* BaLaAgTeS2 (Cmcm): r²SCAN + SOC hole-band spin splitting 0.00 meV, valence-band spin-splitting coefficient α 0.00 eV Å, conduction-band spin splitting 0.00 meV, k-linear conduction-band spin-splitting coefficient 0.00 eV Å
* BaPtWO6 (P312): r²SCAN + SOC hole-band spin splitting 430 meV, conduction-band spin splitting 75 meV
* NaCdCl3 (R-3): r²SCAN + SOC hole-band spin splitting 0.00 meV, valence-band spin-splitting coefficient α 0.00 eV Å, conduction-band spin splitting 0.00 meV, k-linear conduction-band spin-splitting coefficient 0.00 eV Å
* NaSrMg2F7 (Imma): r²SCAN + SOC hole-band spin splitting 0.00 meV, valence-band spin-splitting coefficient α 0.00 eV Å, conduction-band spin splitting 0.00 meV, k-linear conduction-band spin-splitting coefficient 0.00 eV Å
* Cs2PtCl4F2 (I4/mmm): r²SCAN + SOC hole-band spin splitting 0.00 meV, valence-band spin-splitting coefficient α 0.00 eV Å, conduction-band spin splitting 0.00 meV, k-linear conduction-band spin-splitting coefficient 0.00 eV Å
* Cu2CdSnSe2S2 (C2): r²SCAN + SOC hole-band spin splitting 12 meV, valence-band spin-splitting coefficient α 0.52 eV Å, conduction-band spin splitting 9 meV, k-linear conduction-band spin-splitting coefficient 0.94 eV Å
* C9H5AsS2 (P21/c): r²SCAN + SOC hole-band spin splitting 0.00 meV, valence-band spin-splitting coefficient α 0.00 eV Å, conduction-band spin splitting 0.00 meV, k-linear conduction-band spin-splitting coefficient 0.00 eV Å
* Sr3CdO4 (Cmmm): r²SCAN + SOC hole-band spin splitting 0.00 meV, valence-band spin-splitting coefficient α 0.00 eV Å, conduction-band spin splitting 0.00 meV, k-linear conduction-band spin-splitting coefficient 0.00 eV Å
* CaCr2O7 (P21): r²SCAN + SOC hole-band spin splitting 0.00 meV, conduction-band spin splitting 7 meV
* LiCdPO4 (Pna21): r²SCAN + SOC hole-band spin splitting 0.00 meV, conduction-band spin splitting 0.00 meV
* Cu2CoGaO4 (P-3m1): r²SCAN + SOC hole-band spin splitting 0.00 meV, valence-band spin-splitting coefficient α 0.00 eV Å, conduction-band spin splitting 0.00 meV, k-linear conduction-band spin-splitting coefficient 0.00 eV Å
* ClO2 (Pbca): r²SCAN + SOC hole-band spin splitting 0.00 meV, valence-band spin-splitting coefficient α 0.00 eV Å, conduction-band spin splitting 0.00 meV, k-linear conduction-band spin-splitting coefficient 0.00 eV Å
* KScGe2Cl8 (P-1): r²SCAN + SOC hole-band spin splitting 0.00 meV, valence-band spin-splitting coefficient α 0.00 eV Å, conduction-band spin splitting 0.00 meV, k-linear conduction-band spin-splitting coefficient 0.00 eV Å
* Ca2OClF (C2/m): r²SCAN + SOC hole-band spin splitting 0.00 meV, valence-band spin-splitting coefficient α 0.00 eV Å, conduction-band spin splitting 0.00 meV, k-linear conduction-band spin-splitting coefficient 0.00 eV Å
* SrSiF6 (R-3m): r²SCAN + SOC hole-band spin splitting 0.00 meV, valence-band spin-splitting coefficient α 0.00 eV Å, conduction-band spin splitting 0.00 meV, k-linear conduction-band spin-splitting coefficient 0.00 eV Å
* AgTiVO5 (C2/c): r²SCAN + SOC hole-band spin splitting 0.00 meV, valence-band spin-splitting coefficient α 0.00 eV Å, conduction-band spin splitting 0.00 meV, k-linear conduction-band spin-splitting coefficient 0.00 eV Å